Computed values

Crystal; Symmetry; System; Functional; Result
AlLaS3; Pna21, #33; -; r2SCAN+rVV10; atomic volume 23.0 Å³ per atom
Co2Ti4Ge3; Amm2, #38; -; DFT (r2SCAN); "rigidity modulus 81 GPa; Young's modulus (Y) 205 GPa"
AuEr2; Pnma, #62; -; DFT (r2SCAN); heat of formation -0.76 eV atom⁻¹
delafossite LaCuO2; R-3m; -; the study of doping limits (r2SCAN, against HSE06's band edges); p-type Fermi-level pinning energy above the valence-band maximum 0.47 eV
Hf2CsTe3Se; P21/m, #11; -; DFT (LDA); atomic volume 33.3 Å³ per atom
monoclinic La2SiO5; -; -; an estimate of Ce³⁺'s light (r2SCAN+U ΔSCF and a learned potential's force constants); "predicted Stokes shift ΔS of the Ce³⁺ activator 0.17 eV; estimated PL linewidth of each Ce(III) doublet component at room temperature 172 meV"
Sc8MgSiS10; C2/m, #12; -; DFT (r2SCAN); "mass per unit volume 3.07 g cm⁻³; E_coh per atom 5.38 eV atom⁻¹; density of states at the Fermi level 0.271 per eV per atom"
BiSr4LiTe3; P4/nmm, #129; -; r2SCAN+rVV10; atomic volume 34.6 Å³ per atom
SrRb2F4 (110); Pbam, #55; -; r2SCAN+rVV10; E_surf 0.39 J/m2
Ca2Ta6C7; P-3m1; -; DFT (r2SCAN); net magnetization 0.00 μ_B/atom
Sn3Ir8Ti13O4 (0001); R-3m, #166; -; DFT (r2SCAN); E_surf 1.64 J/m2
BeZn11Cd11SrO24; P1, #1; -; B3LYP; computed energy gap 2.10 eV
VBiO4; P3221, #154; -; DFT (r2SCAN); net magnetization 0.00 μ_B/atom
Os2BaP2; I4/mmm, #139; -; DFT (r2SCAN); atomic volume 20.2 Å³ per atom
M-type TaGdO4; C2/c, #15; V_O[0]; DFT (r2SCAN); change in net magnetic moment per vacancy 0.00 μB
WCoN2; P63/mmc, #194; -; hybrid DFT (HSE06); computed lowest direct bandgap 0.69 eV
AgLu7Ge4O20 (010); P-1, #2; -; DFT (r2SCAN); E_surf 0.99 J/m2
AlW2B2; Cmmm, #65; -; DFT (r2SCAN); net magnetization 0.00 μ_B/atom
PdNiP4; P-1, #2; -; r2SCAN+rVV10; net magnetization 0.00 μ_B/atom
Zn8CuCa7O16 (210); P21, #4; -; DFT (r2SCAN); E_surf 1.23 J/m2
RhCaTeO6; P312, #149; -; DFT (r2SCAN); "rigidity modulus 55 GPa; Young's modulus (Y) 142 GPa"
sperrylite (PtAs2); -; -; DFT (PBEsol); net magnetization 0.00 μ_B/atom
TiAuCu3S4; P-43m, #215; -; hybrid DFT (HSE06); computed energy gap 2.23 eV
Al3Co2La; Cmcm, #63; -; DFT (r2SCAN); "maximum local magnetic moment 1.26 μB; saturation magnetisation μ_0M_s 0.00 T; magnitude of the spin polarisation of the Fermi-level density of states 0.00 %; ferromagnetic stabilization energy relative to the lowest competing magnetic order -21 meV per magnetic atom"
Sr4Bi2Te; I-42d; -; r2SCANh; net magnetization 0.00 μ_B/atom
InAsO3; Pnma, #62; -; G0W0 with spin-orbit coupling; computed energy gap 3.88 eV
ZnCdHg2S4; I-42m, #121; -; hybrid DFT (HSE06); computed energy gap 1.37 eV
FePd; P4/mmm; -; DFT (r2SCAN); K0 173 GPa
Fe9Mn3Si4 (031); Amm2, #38; -; DFT (r2SCAN); E_surf 1.93 J/m2
Sr4SiP4; P-43n, #218; -; r2SCAN+rVV10; atomic volume 26.5 Å³ per atom
Re2Ag6O8TeSe; P21, #4; -; HSEsol; heat of formation -0.83 eV atom⁻¹
HgPbK2Te4; I-42m, #121; -; r2SCAN+rVV10; "mass per unit volume 6.10 g cm⁻³; energy above the lowest-energy combination of other phases 70 meV per atom; E_coh per atom 2.59 eV atom⁻¹"